First-principles data

a free-standing (112) film of 8 cation layers cut from tetragonal (P42/nmc) ZrO2, indexed on a 3.6 × 3.6 × 5.2 Å cell, with 2 H2O taken up on each face per 37 Å² cell
functional: one-shot HSE06 on r²SCAN+rVV10 orbitals and geometries
remark: the same calculation in r2SCAN+rVV10 missed its lab check; the bare film is only metastable; it may have no barrier to the lower form; only metastable
energy change from the bare film (per H2O taken up, negative if favorable): -1.660 eV

vacuum-separated HfO2 (100) slab containing 6 cation planes and constructed from the non-centrosymmetric orthorhombic structure (space group Pca2_1), polarization along c, HCl adsorbed on both sides, 1 per side per 25 Å² surface cell
functional: HSE06 on r²SCAN+rVV10 geometries
remark: not checked against measurements; the bare film is only metastable
energy change from the bare film (per HCl taken up, negative if favorable): -1.358 eV